Simulation summary

When V4SiAs4 (No. 123) is calculated with r2SCAN+rVV10, the net magnetization is 0.0 Bohr magnetons per atom.
We ran r2SCAN+rVV10 on Y2TiO3(O2)2 (No. 71) and found that its formation energy from the elements is -2.8 eV atom⁻¹.
We ran r²SCAN on Ni4Pd5 (I4/mmm) and found that its formation energy from the elements is 0.0 eV atom⁻¹.
We ran r²SCAN on InGe (Fm-3m) and found that its calculated energy band gap is 0.0 eV.
When NiScSe (No. 164) is calculated with r2SCAN+rVV10, the formation energy from the elements is -0.9 eV atom⁻¹.
When Mn3GaN (manganese gallium nitride) (No. 221) is calculated with r²SCAN, the crystal density is 6.52 g cm⁻³, the energy relative to the most stable decomposition products is -13 meV per atom, the E_coh per atom is 3.87 eV atom⁻¹ and the DOS at EF is 0.53 per eV per atom.
We ran r²SCAN on NaNi4O8 (No. 12) and found that its bulk resistivity times mean free path, ρ0λ is 37.7 10⁻¹⁶ Ω m², its minimum ρλ over the transport axes is 29.0 10⁻¹⁶ Ω m², its ρλ along the worst axis is 71.3 10⁻¹⁶ Ω m² and its charge-current spin polarization Pj (majority spin positive) is 100 %.
We ran r2SCAN+rVV10 on MgZn2Be2Te5 (P-3m1) and found that its formation energy from the elements is -0.4 eV atom⁻¹.
We ran r²SCAN on Lu2MgZrN4 (No. 139) and found that its crystal density is 8.70 g cm⁻³ and its E_coh per atom is 6.22 eV atom⁻¹.
When Mn2O(PO4) (No. 15) is calculated with r2SCAN+U, the largest atom-resolved magnetic moment is 4.22 Bohr magnetons, the magnetization is 0.00 T and the FM stabilisation energy against the most favourable competing order is -32 meV per magnetic atom.
When Be7B2C3 (No. 186) is calculated with r2SCANh, the formation energy from the elements is -0.2 eV atom⁻¹.
We ran r²SCAN on CaGaSb2 (No. 55) and found that its net magnetization is 0.0 Bohr magnetons per atom.
We ran r²SCAN on the (001) surface of SbSI (antimony sulphoiodide) (No. 62) and found that its surface energy per unit area is 0.1 J m⁻².
We ran r2SCAN+rVV10 on Bi2Cu2O5 (No. 33) and found that its volume is 14 Å³/atom.
We ran r2SCAN+U on Cu2PdO3 (C2/c) and found that its crystal density is 6.86 g cm⁻³ and its energy relative to the most stable decomposition products is 2 meV per atom.
We ran r²SCAN on MgCdSi (No. 216) and found that its net magnetization is 0.0 Bohr magnetons per atom.
When Ru3Ge (P63/mmc) is calculated with r²SCAN, the net magnetization is 0.0 Bohr magnetons per atom.
We ran r²SCAN on Mn4NiIrAs (P4/mmm) and found that its largest atom-resolved magnetic moment is 3.78 Bohr magnetons, its magnetization is 0.00 T, its magnitude of the spin polarization at the Fermi level is 0.00 % and its FM stabilisation energy against the most favourable competing order is -74 meV per magnetic atom.
When the (100) surface of BaCl2 (barium dichloride) (No. 141) is calculated with r2SCAN+rVV10, the surface energy per unit area is 0.2 J m⁻².
When ZnPdGa2Te5 (Pnc2) is calculated with r2SCAN+rVV10, the net magnetization is 0.0 Bohr magnetons per atom.
When Cu3MgSi4O12 (No. 10) is calculated with r2SCAN+U, the formation energy from the elements is -2.4 eV atom⁻¹.
When Cd8O7Te (No. 225) is calculated with r²SCAN, the volume is 15 Å³/atom.
We ran PBEsol on MoCrRu4ZnAl (No. 123) and found that its largest atom-resolved magnetic moment is 1.35 Bohr magnetons, its magnetization is 0.00 T, its magnitude of the spin polarization at the Fermi level is 0.00 % and its FM stabilisation energy against the most favourable competing order is -12 meV per magnetic atom.
We ran HSE06+D3 on Bi2CuCoO6 (No. 14) and found that its volume is 12 Å³/atom.